Computed values

| crystal | space group | case | measured | method | result |
|---|---|---|---|---|---|
| Al5PdY3 | #189 | - | - | DFT (r2SCAN) | DOS near EF (about ±0.2 eV) 0.291 states/eV per atom |
| cristobalite-type AlPO4 | I-4 | - | AlPO4 (phase not stated): optical gap 8.1 eV | DFT-LDA | calculated E_gap 5.67 eV |
| In3GaTe6 | R3 | - | - | DFT (r2SCAN) | lowest ω_opt(Γ) (< 0 if imaginary) 33.27 cm^-1 |
| lead telluride | #194 | -0.8% [11-20] uniaxial strain | - | hybrid DFT (HSE06) | lowest ω_opt(Γ) (< 0 if imaginary) -29.62 cm^-1 |